Computed values

bare Mo(110) surface, Ni atom (bonded to 3 C, and to 4 Mo of the surface) of intact adsorbed NiCp2, at a coverage of 0.89/nm² by r2SCAN+rVV10 (remark: partly dissociated, with a bond stretched by over 18%; at best metastable, as a reacted form is lower) => shortest bond length Ni-C 1.97 Å, longest bond length Ni-C 2.11 Å, shortest bond length Ni-Mo (to the surface) 2.38 Å, longest bond length Ni-Mo (to the surface) 2.84 Å, height above the adsorbate-free surface's top heavy atom 1.8 Å